First-principles data

With r2SCAN meta-GGA, we obtain for orthorhombic YMnO3 (Pnma) a largest atom-resolved magnetic moment of 3.23 μB, a saturation magnetization of 0.00 T and an energy change from FM to the most stable non-FM ordering of -6 meV per magnetic atom. As measured, it has an ordered moment of 3.1 μB (orthorhombic, for Mn, helical magnetic structure, neutron diffraction). As measured, YMnO3 (hexagonal, P63cm) has a saturation moment per atom of 0.04 μB (in a saturating field, average per Mn over oxygen-deficient strained film on Al2O3 with coexisting ferromagnetic and antiferromagnetic regions, SQUID magnetometry).